{"compound": "α-NbO2", "space_group": "I41/a", "system": "at 3 GPa", "method": "HLE17", "computed band gap [eV]": 0.72, "measured": "NbO2 (I41/a) at ambient pressure: band gap = 0.88 eV"}
{"compound": "ordered Mg0.25Cd0.75S0.75Se0.25", "space_group": "Pmmm, No. 47", "system": "-0.75% biaxial strain in the (100) plane", "method": "BEEF-vdW", "volume [Å³ per atom]": 21.1}
{"compound": "gadolinium copper oxide GdCuO2", "space_group": "R-3m, No. 166", "method": "HSE06", "hole mass (harmonic mean over directions) [m_e]": 2.361, "largest spin moment on one atom [μB]": 6.840}
{"compound": "Sn2Ge3Se5", "space_group": "Immm", "method": "r2SCAN", "longest distance from Ge to its first shell of neighbours [Å]": 2.899}
{"compound": "NbFePd4 intermetallic", "space_group": "Cmmm, No. 65", "method": "r2SCAN", "net magnetic moment [μB per atom]": 0.00}
{"compound": "CdIrNiGa intermetallic", "space_group": "F-43m, No. 216", "method": "HSE06", "formation energy [eV per atom]": -0.15}
{"compound": "W4CoAl3 intermetallic", "space_group": "Cm, No. 8", "method": "PBEsol", "density of states within about 0.2 eV of the Fermi level [states/eV per atom]": 0.760, "spin polarisation near the Fermi level [%]": -2.68, "largest spin moment on one atom [μB]": 0.629}
{"compound": "Nb3TiC2N2", "space_group": "P3m1", "method": "r2SCAN", "density [g/cm³]": 7.350, "mean distance to the nearest neighbour [Å]": 2.174, "lattice constant a [Å]": 3.029, "lattice constant c [Å]": 10.77, "mean distance from the Ti site to its 6 nearest neighbours [Å]": 2.181}